Computed values

free-standing (11-20) film of 3 cation layers cut from hexagonal (P-3m1) La2O3, indexed on a 3.9 × 3.9 × 6.1 Å cell, bare / HSE06 on r2SCAN+rVV10 geometries (remark: not checked against measurements; the k-mesh can miss a band edge) / electron affinity from the bulk CBM, averaged over both surfaces -0.29 eV
O_i defect in amorphous In-Ga-Zn oxide, cation ratio In:Ga:Zn = 1:1:2, charge -1, with O bonded to Zn at 1.97 Å, Zn at 1.99 Å, Ga at 2.07 Å / r²SCAN (remark: a learned potential made the glass) / Bader partial charge on that oxygen -0.86 e